First-principles data

Within ωB97M-V/SMD//B3LYP-D4, the aqueous reaction Si(CH3)3(NHSiH3) + HF → SiF(CH3)3 + SiH3(NH2) (undissociated molecules at 1 mol/L in pure water, no explicit solvent) (remark: checked against only a few measurements; the continuum hydrates HF too weakly) is found to have a reaction free energy at 25 °C of -83.9 kJ/mol and an electronic reaction energy of -78.6 kJ/mol.
the aqueous-phase reaction between CH3C(O)OOH and GeHF2(SiH3) forming CH3COOH and GeHF2(OSiH3) (pure water as a continuum only, non-dissociated solutes at 1 mol/L) was studied in DLPNO-CCSD(T)/CBS//B3LYP-D4 plus ωB97M-V/SMD solvation (remark: checked against only a few measurements), where its reaction free energy at 25 °C equals -452.2 kJ/mol.
the aqueous-phase reaction between CH3C(O)OOH and Si(GeH3)2(SiH3)(SiH2OH) forming CH3COOH and Si(GeH3)2(SiH3)(OSiH2OH) (pure water as a continuum only, non-dissociated solutes at 1 mol/L) was studied in ωB97M-V/SMD//B3LYP-D4 (remark: checked against only a few measurements), where its reaction free energy at 25 °C equals -505.2 kJ/mol and its electronic reaction energy equals -512.4 kJ/mol.
the aqueous reaction Si(OH)2(NH2)2 + H3PO4 → NH3 + Si(OH)2(NH2)(OP(O)(OH)2) (undissociated molecules at 1 mol/L in pure water, no explicit solvent) was studied in DLPNO-CCSD(T)/CBS//B3LYP-D4 plus ωB97M-V/SMD solvation (remark: checked against only a few measurements), where its reaction free energy at 25 °C equals -53.9 kJ/mol.
the aqueous reaction H2O2 + GeHF(GeH3)2 → H2O + GeHF(GeH3)(OGeH3) (undissociated molecules at 1 mol/L in pure water, no explicit solvent) was studied in r2SCAN-D4/SMD//B3LYP-D4 (remark: checked against only a few measurements), where its reaction free energy at 25 °C equals -361.3 kJ/mol.
Within PBE0-D3(BJ)/SMD//B3LYP-D4, the aqueous-phase reaction between CH3C(O)OOH and SiH(OH)(GeH3)(SiH3) forming CH3COOH and Si(OH)2(GeH3)(SiH3) (pure water as a continuum only, non-dissociated solutes at 1 mol/L) (remark: checked against only a few measurements) is found to have a reaction free energy at 25 °C of -425.9 kJ/mol.
the aqueous-phase reaction between SiCl4 and H2O forming HCl and SiCl3(OH) (pure water as a continuum only, non-dissociated solutes at 1 mol/L) was studied in DLPNO-CCSD(T)/CBS//B3LYP-D4 plus ωB97M-V/SMD solvation (remark: checked against only a few measurements), where its reaction free energy at 25 °C equals -24.7 kJ/mol.
Within DLPNO-CCSD(T)/CBS//B3LYP-D4 plus ωB97M-V/SMD solvation, the aqueous-phase reaction between NH3 and Si(OH)(SiH3)3 forming Si(OH)(NH2)(SiH3)2 and SiH4 (pure water as a continuum only, non-dissociated solutes at 1 mol/L) (remark: checked against only a few measurements) is found to have a reaction free energy at 25 °C of -54.9 kJ/mol.